Simulation summary

the gas-phase dissociation GaCl3(SMe2)⁺ (in loosely held pieces) → GaCl2(SMe2)⁺ + Cl
functional: ωB97M-V//ωB97X-D3(BJ)
remark: not checked against measurements
0 K dissociation energy: 1.55 eV

Sc(NH2)2⁺ + NH2 dissociation channel of isolated Sc(NH2)3⁺
functional: ωB97M-V//ωB97X-D3(BJ)
remark: not checked against measurements
0 K dissociation energy: 1.71 eV